Simulation summary

[DD-r²SCAN] polar orthorhombic HfO₂ (space group Pca2₁), O vacancy (V_O), O site with 4 Hf ligands, mean bond length 2.18 Å, net spin moment 1 μB when the charge is +1 and 0 μB when it is 0, metastable geometry at charge +1: transition level above valence band (+1/0) = 4.33 eV, transition level below conduction band (+1/0) = 2.55 eV
[r²SCAN with HSE06 band edges] 4H-SiC (space group P63mc), Re on C's site, on the 2a site with 4 Si neighbours at a mean 1.89 Å (remark: spin-orbit coupling matters here, and is left out; less sure for a partly filled d or f shell; the host's gap may be too narrow): transition level above valence band (+1/0) = 1.93 eV, transition level below conduction band (+1/0) = 1.21 eV, transition level above valence band (0/-1) = 2.54 eV, transition level below conduction band (0/-1) = 0.60 eV
[r²SCAN] β-Si₃N₄, complex formed by Si on the N site and an O-for-N substitution (Si_N–O_N), ground-state configuration in each charge state (remark: not checked against measurements): transition level above valence band (-1/-2) = 3.77 eV, pressure coefficient of the transition level's height above the valence band (-1/-2) = 0 meV/GPa, pressure coefficient of the transition level's depth below the conduction band (-1/-2) = 14 meV/GPa